First-principles data

Sc<sub>2</sub>ZnAl<sub>3</sub> in No. 166 was studied in SCAN (remark: doubtful: it includes the strain energy of another functional's geometry), where its energy of formation equals -0.53 eV per atom.
Within LAK, BaPdSnSi<sub>2</sub> in No. 107 ([001]–[110] shear strain: +1.5%) is found to have a density of states within about 0.2 eV of the Fermi level of 0.347 states/eV per atom.
Within LDA, ordered La<sub>3</sub>N<sub>2</sub>Te<sub>0.5</sub>S<sub>0.5</sub> in No. 12 is found to have an energy of formation of -1.69 eV per atom.
BaAgO<sub>2</sub> in No. 123 was studied in r²SCAN+D4, where its energy of formation equals -1.65 eV per atom.
Within vdW-DF3-opt1, CaMgPt<sub>2</sub>O<sub>6</sub> in No. 146 is found to have a volume of 11.3 Å³ per atom.
Within r²SCAN+rVV10, Pb<sub>3</sub>GeS<sub>3</sub>Se in No. 47 (remark: doubtful: it includes the strain energy of another functional's geometry) is found to have an energy of formation of -0.54 eV per atom.
Within HSE06, PbCdSn2Sb4 in I-4 (-0.8% biaxial strain in the (001) plane) is found to have a density of states within about 0.2 eV of the Fermi level of 0.182 states/eV per atom, an energy relative to the unstrained cell of 0.535 meV/atom and a mean in-plane stress, positive in tension of -0.282 GPa.
Within r2SCAN, GaAl<sub>2</sub>BP<sub>4</sub> in No. 160 (+2.4% equibiaxial strain in (0001), other strain components zero) is found to have a computed smallest direct gap of 1.037 eV.